Simulation summary

Within HSE06, the point defect Zn_i in ordered Mg0.75Cd0.25Te (P-43m) (ordered alloy) is found to have a minimum Zn–Te interatomic distance in charge state +2 of 2.70 Å and a minimum Zn–Mg interatomic distance in charge state 0 of 2.81 Å.